First-principles data

Crystal & Symmetry & Case & Theory & RPA-corrected aluminum vacancy formation energy [eV] \\
\hline
Mo2AlC MAX phase & P63/mmc & point defect V_Al^0 & r2SCAN with the RPA's correction & 2.19 \\